According to PBEsol on HSE06 bands + SOC, ordered Mg₀.₅Zn₀.₅S [R3m] (-4.5% biaxial strain parallel to (0001)) (remark: doubtful) has a one-third of the trace of the electron mobility tensor at 300 K of 326.1 cm²/(V s), an electron mobility μn (avg. in strained plane, T = 300 K) of 299.1 cm²/(V s), a 300 K electron mobility, perpendicular to the plane of strain of 380.3 cm²/(V s), a Tr(μh)/3 at T = 300 K of 26.90 cm²/(V s), a hole mobility at 300 K averaged over directions in the strained plane of 36.48 cm²/(V s) and a mobility of holes along the normal to the strained plane at T = 300 K of 7.758 cm²/(V s).